Computed values

HfZrO4 (Pc), La on Hf's site next to W on Hf's site, polar orthorhombic phase, Hf and Zr in alternate (001) planes, charge -1, spin 1, about C1 symmetry, nucleus: W with 7 O at 2.02 to 2.19 Å, part of the defect and with the most spin
functional: PBEsol on HSE06 geometries
remark: transition-metal guests' couplings missed their lab check; much of the isotropic part may be the PAW potential's error; the PAW potential made test molecules' isotropic parts too large; the orbital term is left out, and may be large; the isotropic part lacks core polarization
¹⁸³W isotropic hyperfine coupling constant: -113 MHz

HfO₂ (Pca2₁), W_Hf, charge +1, spin 1/2, about C1 symmetry, nucleus: W with 7 O at 1.93 to 2.20 Å, part of the defect and with the most spin
functional: DD-PBE0 on HSE06 geometries
remark: transition-metal guests' couplings missed their lab check; much of the isotropic part may be the PAW potential's error; the PAW potential made test molecules' isotropic parts too large; the electron may be partly the host's own; the orbital term is left out, and may be large; the isotropic part lacks core polarization
¹⁸³W isotropic hyperfine coupling constant: -196 MHz